DFT results

Crystal	System	Method	Remark	Initial-state O 1s binding-energy shift (relative to its element's mean in the defect-free film) [eV]	Initial-state O 1s binding-energy shift (relative to the same atom without the defect) [eV]
glassy InGaZnO4	O atom (bonded to 1 In, 1 Ga and 1 Zn; 3.63 Å from the defect) at an O vacancy (charge 0; the missing O was bonded to 2 In and 2 Zn; nearest metals In at 1.4 Å, Zn at 1.8 Å, In at 2.4 Å, Zn at 2.8 Å and In at 3.8 Å)	r²SCAN	not checked against measurements; a learned potential made the glass; with the core hole its sign may differ	-0.36	-0.12